Computed values

PET-OMat-S (machine-learned potential) gives BaNiZn [P-6m2] a shear modulus (VRH average) of 15.98 GPa, a Young's modulus E in the Hill approximation of 42.59 GPa, a second-order elastic constant C11 of 66.94 GPa, a second-order elastic constant C12 of 43.67 GPa, a second-order elastic constant C13 of 24.60 GPa and a second-order elastic constant C33 of 65.05 GPa.